DFT results

Calculations on V3RuTe6 (R-3, #148) with r2SCAN (remark: not the ground state; doubtful: the cell and its end members may not have kept one structure) yield a mixing enthalpy with respect to R-3 Ru2Te3 and R-3 V2Te3 of 22.91 meV/atom.